We ran r2SCAN shifted to the HSE06 gap on RbPbCuF6 [#74] and found that its static index of refraction (electronic only) is 1.74, its high-frequency dielectric constant is 3.04, its n(589 nm) is 1.92, its Δn (long-wavelength limit) is 0.057, its 589 nm birefringence is 0.202 and its direct absorption edge (α = 1 μm⁻¹) is 2.08 eV.
We ran r2SCAN+rVV10 shifted to the HSE06 gap on Tl2BaSnTe4 [#121] and found that its static index of refraction (electronic only) is 3.30, its high-frequency dielectric constant is 10.9, its n(589 nm) is 3.68, its Δn (long-wavelength limit) is 0.253, its 589 nm birefringence is 0.381 and its direct absorption edge (α = 1 μm⁻¹) is 1.40 eV.
When SrPbMnBr6 [#163] is calculated with r2SCAN+U+rVV10 shifted to the HSE06 gap, the static index of refraction (electronic only) is 1.98, the high-frequency dielectric constant is 3.93, the n(589 nm) is 2.05, the Δn (long-wavelength limit) is 0.033, the 589 nm birefringence is 0.035 and the Abbe coefficient is 19.
We ran r2SCAN+rVV10 shifted to the HSE06 gap on K2SnGeBr6 [#146] and found that its static index of refraction (electronic only) is 2.11, its high-frequency dielectric constant is 4.45, its n(589 nm) is 2.39, its Δn (long-wavelength limit) is 0.014, its 589 nm birefringence is 0.039 and its direct absorption edge (α = 1 μm⁻¹) is 2.19 eV.